First-principles data

r2SCAN+rVV10 predicts that Ba2GaAsP [Pmmn] has a ρλ figure of merit along the worst transport axis of 134 ×10⁻¹⁶ Ω m².
DFT-r2SCAN predicts that tetragonal YGa2Si [No. 123] has a number of 3p electrons per silicon atom in filled states of 2.6 and a centroid of the occupied Si 3p PDOS (EF = 0) of -3.15 eV.
DFT-r2SCAN predicts that tetragonal Ba2Pd4GeSb3 [No. 115] has an interband imaginary permittivity ε″ at 3 eV of 6.5 and an interband imaginary permittivity ε″ at 5 eV of 7.1.
DFT-r2SCAN gives IrCdTlH6 [P312] a size of the H NMR quadrupolar coupling CQ of 0.087 MHz and a position of the highest-frequency peak in the hydrogen NQR spectrum of 0.069 MHz.
DFT-r2SCAN gives Ba3CoN2F [P4/mmm] a closest Co–N contact distance of 1.80 Å, a closest Ba–N contact distance of 2.70 Å and a closest Ba–F contact distance of 2.78 Å.
r2SCAN+rVV10 gives CH6N6O [P21/c] a me* of 7.10 mₑ.
DFT-r2SCAN predicts that the 193Ir Mössbauer spectrum of tetragonal IrPdAl2 [No. 123] has an Ir isomer shift relative to Ir metal of -0.22 mm/s.
r2SCAN+rVV10 predicts that orthorhombic RbBi3S5 [No. 62] has a B/G of 2.43, a vl of 3.11 km/s, a transverse acoustic velocity of 1.60 km/s, a vm of 1.80 km/s, a θD of 176 K and a minimum lattice thermal conductivity κ_min of 0.38 W m⁻¹ K⁻¹.